DFT results

Within r²SCAN+rVV10 on r²SCAN geometries, one impact of a neutral 35 eV Ar atom on Si(100)-(2×1), with one Cl on each dimer atom (incident along the normal, aimed at a point 0.1 Å from the highest atom, which is Cl, on a line that passes 0.10 Å from Cl 1.9 Å above the top and 0.67 Å from Si at the top, slab at 0 K) (remark: not checked against measurements; one trajectory, not a mean) is found to have a lasting energy change (of the relaxed slab and whatever left it, at rest, over the untouched slab and the free projectile) of 8.91 eV.